Formula  Space group  System  Method  Remark  Result  lab value
orthorhombic Gd2CoSn6  Cmmm  -  r²SCAN  -  ρ_calc 8.19 g cm⁻³; formation energy with respect to competing phases 15 meV/atom; atomization energy per atom 3.99 eV per atom; DOS at E_F 0.43 per eV per atom  -
monoclinic samarium oxymolybdate  -  -  HSE  -  ρ_calc 6.72 g cm⁻³; formation energy with respect to competing phases -53 meV/atom  -
triclinic Hf7SiO16  P1  (110) face  r²SCAN  -  surface energy per unit area 1.41 J/m^2  -
KCuMnSe3  P21/m  (001) surface  r²SCAN  -  surface energy per unit area 0.26 J/m^2  -
rhombohedral AlGeTe  R-3m  -  r2SCAN+rVV10  -  calculated energy band gap 0.88 eV  -
rhombohedral C3A  R-3m  -  HSE  -  calculated energy band gap 4.71 eV  -
Ti5Sn3  P63/mcm  (11-22) surface  r2SCAN+rVV10  -  surface energy per unit area 1.79 J/m^2  -
chalcopyrite MgSnP2  -  temperature: 300, mass of: Mg, mass: 112.4  Boltzmann equation in the hybrid HSE06, with Mg's mass set to 112.4  -  orientationally averaged κ_ph at T = 300 K from the BTE with HSE06 force constants and an artificial mass for one element 25.95 W/m·K; lattice thermal conductivity along the most conductive direction at 300 K from the Boltzmann transport equation (HSE06, atomic mass of one element changed) 27.57 W/m·K; lattice thermal conductivity along the least conductive direction at 300 K (BTE, HSE06, atomic mass of one element changed) 25.14 W/m·K; phonon thermal conductivity anisotropy (highest/lowest direction) at 300 K from the Boltzmann equation in HSE06, with mass substitution on one element 1.10; directionally averaged lattice thermal conductivity of the isotopically pure crystal at 300 K from the Boltzmann transport equation using HSE06, with an altered atomic mass for one element 28.76 W/m·K; HSE06-BTE average phonon linewidth normalized by frequency at 300 K with mass substitution on one element 0.40 %  -
cubic In3O4  Fd-3m  -  r²SCAN  -  ρ_calc 6.82 g cm⁻³; formation energy with respect to competing phases 117 meV/atom; atomization energy per atom 4.30 eV per atom; DOS at E_F 0.19 per eV per atom  -
titanite (calcium titanosilicate)  C2/c  -  PBE0  -  calculated energy band gap 5.50 eV  -
orthorhombic BaPbSi2O6  Cmcm  -  an optimally tuned hybrid (PBE-based, with a spin-orbit correction)  -  calculated E_g,dir − E_g,fund (OT hybrid functional) 0.30 eV  -
hexagonal NdCuSn  P6_3mc  -  r²SCAN  4f moments left out  net magnetic moment μ 0.00 Bohr magnetons per atom  -
rhombohedral Cu3NbTe3S  R3m  temperature: 300, mass of: S, mass: 127.6  Boltzmann equation in r2SCAN, with S's mass set to 127.6  -  coherence fraction κ_C/(κ_P + κ_C) at 300 K from r2SCAN BTE calculations with one element's mass modified 1.13 %; Γ_4ph/Γ_total of heat-carrying phonons at 300 K (r2SCAN, BTE, mass of one element changed) 9.4 %; κ-weighted median phonon MFP at 300 K with mass substitution on one element (Boltzmann transport, r2SCAN meta-GGA) 57.8 nm; lattice thermal conductivity along the a axis at 300 K from the Boltzmann transport equation in r2SCAN with the atomic mass of one element changed 4.51 W/m·K; b-axis lattice thermal conductivity at 300 K (BTE, r2SCAN) with the atomic mass of one element changed 4.51 W/m·K; c-axis lattice thermal conductivity at 300 K from the Boltzmann transport equation in r2SCAN with the atomic mass of one element altered 4.24 W/m·K  -
monoclinic Cd5ZnO6  C2/m  -  r²SCAN  -  net magnetic moment μ 0.00 Bohr magnetons per atom  -
monoclinic Pd5Si  C2/m  -  r²SCAN  -  heat of formation -0.41 eV per atom  -
hexagonal molybdenum dinitride  P-6m2  -  Boltzmann equation in r2SCAN  -  fraction of the phonon thermal conductivity carried by interband tunneling at 300 K (r2SCAN BTE) 0.01 %; r2SCAN anisotropy ratio (max/min) of the lattice thermal conductivity κ_L at 300 K 1.27; smallest principal value of the lattice thermal conductivity tensor at 300 K calculated with the r²SCAN functional 143.19 W/m·K; mean relative phonon linewidth at 300 K (r2SCAN) 0.2 %; average lattice thermal conductivity at 300 K from the Boltzmann transport equation with r2SCAN 155.85 W/m·K  -
wurtz-stannite Cu2MgSiSe4  -  -  r2SCAN+rVV10  -  aa component of the lattice thermal conductivity tensor at 300 K (BTE with r2SCAN force constants) 3.72 W/m·K; κ_lat,b (300 K, BTE, r2SCAN) 2.98 W/m·K; lattice thermal conductivity along [001] at 300 K obtained by solving the BTE with r2SCAN force constants 3.68 W/m·K; phonon MFP at 50% of cumulative κ_L at 300 K from the Boltzmann transport equation with r2SCAN 123.0 nm; isotopically pure average lattice thermal conductivity at 300 K (r2SCAN, BTE) 3.51 W/m·K; four-phonon (4ph) share of scattering among the phonons responsible for heat transport at 300 K from the Peierls–Boltzmann equation in r2SCAN 14.1 %  -
orthorhombic ScSe3  Cmcm  -  optB86b-vdW  -  heat of formation -1.07 eV per atom  -
tetragonal Tm12Fe3In2  I4/mmm  -  r²SCAN  -  V/N 25.5 Å3/atom  -
orthorhombic Sc6MgIr5  Immm  -  r²SCAN  -  bulk modulus K 151 GPa  -
half-Heusler ScPtSb  -  -  HSE  -  calculated energy band gap 0.95 eV  -
hexagonal Sc5Si3  P6_3/mcm  -  phonons alone in r2SCAN, at 300 K  -  r2SCAN electron mean free path at 300 K, including any spin-orbit correction 3.6 nm; intrinsic (phonon-limited) resistivity ρ at 300 K 94.84 μΩ·cm  resistivity 143 μΩ cm (293 K)
hexagonal ZnSc3N2  P6_3/mmc  -  r²SCAN  -  net magnetic moment μ 0.03 Bohr magnetons per atom  -
monoclinic Ti3Se4  C2/m  -  r²SCAN  -  rigidity modulus 43 GPa; Young's modulus E 107 GPa  -
tetragonal SrCu2O2  I4_1/amd  -  Boltzmann equation in r2SCAN+U  -  relative contribution of phonon coherences to the lattice thermal conductivity at 300 K (BTE, r2SCAN+U) 12.12 %; κ_L,max/κ_L,min (r2SCAN+U, 300 K) 1.09; lowest directional κ_L at 300 K (r²SCAN+U) 2.59 W/m·K; mean fractional phonon linewidth ⟨Γ/ω⟩ at T = 300 K from r²SCAN+U 4.9 %; average lattice thermal conductivity at 300 K from the Boltzmann transport equation with r2SCAN+U 2.67 W/m·K  -
MoPt2-type WPt2  -  -  r²SCAN  -  ρ_calc 20.97 g cm⁻³; formation energy with respect to competing phases -76 meV/atom; atomization energy per atom 6.78 eV per atom; DOS at E_F 0.55 per eV per atom  -
AgAl3As2Te2  P-4m2  -  HSE  -  heat of formation -0.53 eV per atom  -
monoclinic As2Se3  P21/c  -  r2SCAN+rVV10  -  maximum directional lattice thermal conductivity at 300 K from the Boltzmann transport equation with r2SCAN 3.29 W/m·K  -
beta-zinc molybdenum oxide  -  temperature: 300  GGA-PBEsol  -  phonon thermal conductivity κ_ph in the best heat-conducting direction at 300 K (Boltzmann transport, PBEsol functional) 5.26 W/m·K; average κ_L at 300 K without isotope scattering (PBEsol, phonon BTE) 3.56 W/m·K; proportion of heat-carrying phonon scattering caused by 4-phonon interactions at 300 K (Peierls-Boltzmann equation, DFT-PBEsol) 10.3 %; phonon mean free path at 50% cumulative lattice thermal conductivity at 300 K (BTE, PBEsol) 6.9 nm; a-axis lattice thermal conductivity at 300 K (BTE, PBEsol) 3.49 W/m·K; b-axis lattice thermal conductivity κ_lat at 300 K (PBEsol, phonon BTE) 1.87 W/m·K  -
orthorhombic Sc4Sb3Se  Cmmm  -  the Boltzmann equation for a metal (r2SCAN, scaled by Ziman's formula, with PBEsol's spin-orbit correction)  -  ρ_ph(77 K) from Ziman's formula (r2SCAN, with any SOC correction) 3.07 μΩ·cm  -
ScMn2Ga5  I4/mmm  -  r²SCAN  -  rigidity modulus 64 GPa; Young's modulus E 154 GPa  -
GaAlSb2  I-42d  temperature: 900, bands: hse06, carriers: electrons, doping: 19  AMSET without the carriers' screening of phonons (r2SCAN's bands fitted to HSE06's, with spin-orbit coupling)  -  POP share of the total electron scattering rate at 900 K (pure crystal) 53 %; inverse electron lifetime due to polar phonons in the impurity-free crystal at 900 K 23.9 per ps; electrical conductivity at an electron concentration of 10¹⁹ cm⁻³ and 900 K (AMSET) 190 S/cm; n-type Seebeck coefficient S (10¹⁹ cm⁻³, 900 K, AMSET) -429 μV K⁻¹  -